When the reaction Si* + Hhfac(g) → Si(hfac)* + H* (on O) at a top Si atom (originally bonded to 4 O) on amorphous SiO2 with 1.4 free OH per nm² (1.45 nm² cell) is calculated with RPBE//r2SCAN+rVV10 (remark: not checked against measurements; a state may be metastable; one patch of a glass that a learned potential made; the site is in a strained three-membered ring; the surface is metastable, as it has a lower form), the ΔE_uptake of the ligand is -0.05 eV. We ran r2SCAN on r2SCAN+rVV10 geometries on a C atom (bonded to O and Co) of intact adsorbed CoCp(CO)2 on bare, unpassivated amorphous InGaZnO₄ (coverage 0.86 × 10¹⁴ cm⁻²) (remark: one small patch, and a learned potential made the glass; a bond of the surface opens; less sure, as electrons probably drifted into a level that the hole pulls down) and found that its q_Bader(C) with the core hole (hole charge included) is 0.40 e and its number of electrons gained by the adsorbate on core-hole formation from Bader analysis, which overestimates the charge transfer is 0.30. We ran transition-state theory on ωB97M-V//r2SCAN+rVV10 on the reaction O-H* + HfCp(OMe)3 → O-Hf(OMe)3* + CpH (HfCp(OMe)3 = (cyclopentadienyl)trimethoxohafnium) on amorphous HfO₂ with 6.7 OH/nm² (1.19 nm² slab cell, gas phase at 10 Pa) (remark: r2SCAN+rVV10 missed its lab check on sticking probabilities; one patch of a glass that a learned potential made; with estimated vibrations) and found that its lg(k/s⁻¹) for the reaction starting from the adsorbed state, 250 °C is 0.0. When a single Ni impurity on a lattice site in the uppermost plane of the stepped (101̄5) surface of Ru is calculated with BEEF-vdW on rescaled rev-vdW-DF2 geometries (remark: the same calculation in rev-vdW-DF2 missed its lab check on pure metals), the substitution energy E_sub (Ni from FM bulk Ni, Ru to bulk Ru) is -0.29 eV and the segregation energy E_seg with respect to the same type of site at a depth of 3.9 Å (negative if this site is favoured) is -0.64 eV. We ran RPBE//rev-vdW-DF2 on CH₃I* → CH₃* + I* on the Si-terminated CoSi₂(111) surface and found that its energy of the activated complex relative to the reactant in the gas phase is 0.97 eV. We ran DD-PBE0 on HSE06 geometries on carbon on the oxygen site in MgO (magnesium oxide) (charge state +1, S = 3/2, approximately Oh symmetry) (remark: such values missed their lab check; not corrected for spin contamination; values under 150 MHz may be the supercell's) and found that its electron spin dipole-dipole part of the fine-structure parameter D is -1 MHz and its magnitude of the transverse zero-field splitting from dipolar spin-spin coupling alone is 0.00 MHz. We ran r2SCAN+rVV10 on the removal of one surface atom as SiF2(g) on Si(111):H with one H on every top-layer Si atom, after uptake of 3.5 HF per nm² (periodic surface cell, 1.15 nm² in area) (remark: not checked against measurements; a rebuilt layer, which a real surface needn't reach; an upper bound) and found that its lowest removal energy found among the sites, with any ligands supplied by the surface is 2.41 eV. We ran HSE06 (partly with r2SCAN force constants) + T-matrix and Boltzmann transport on oxygen on the nitrogen site in β-silicon nitride (-1 charged defects on the threefold-axis N site (2c), phonon scattering by free carriers not included, mean over crystal directions) (remark: the same calculation in r2SCAN missed its lab check on dopants that give free carriers; the defect's scattering is probably a little low; this method makes the pure crystal's conductivity far too high; a defect's relative effect may be much too large) and found that its number density of defects degrading the 300 K lattice thermal conductivity by 10% is 8.4e+18 cm⁻³ and its number density of defects degrading the 300 K lattice thermal conductivity by 50% is 1.3e+20 cm⁻³.